RuCuO₃ (R3̄, rhombohedral), with the lattice vectors of FeCuO₃; PBEsol+DMFT; highest long-lived on-site d-electron moment in the paramagnetic (PM) phase 0.559 μ_B; instantaneous d-shell moment (maximum over sites) 1.638 μ_B; mass enhancement m*/m 2.034
BaCuSO (Pmmm, orthorhombic); GGA-PBEsol; V/N 19.7 Å³/atom
LiAgPbN₂ (P4̄m2, tetragonal); LDA (remark: doubtful: it includes the strain energy of another functional's geometry); ΔE_f 0.48 eV/atom
TiMoN₂ (P6₃/mmc, hexagonal), shear strain of +1.5% between the [11̄00] and [0001] directions; GGA-PBEsol; electronic DOS in a window of about ±0.2 eV centered on the Fermi energy 0.409 states/eV per atom; energy relative to the unstrained structure 1.593 meV/atom; shearing stress 3.530 GPa